Calculated properties

| crystal | space group | method | result |
|---|---|---|---|
| TlAl₂Mn₃Ti₆ | Cmmm, orthorhombic | PET-OMat-S (machine-learned potential) | ΔEf -0.3 eV/atom |
| SnCdLiNaTe₄ | I-4, tetragonal | HSE | atomic volume 36 Å³/atom |